First-principles data

clean Rh(111), surface Rh atom (bonded to H and 9 Rh, and to Si of the adsorbate; 0.1 Å above the adsorbate-free surface's top heavy atom; one of 3 alike) beside reacted SiH3(NMe2) (split into C2H6NSi (on Rh) and 3 × H (on Rh)), 1.01 nm⁻² coverage / PBEsol ΔSCF on r2SCAN+rVV10 geometries (remark: its lab check passed, but had no case like this; other products may be lower) / rhodium 3d5/2 electron binding energy below the Fermi level after calibration against a single experimental peak 306.99 eV / Rh 3d5/2 CLS relative to the substrate component -0.23 eV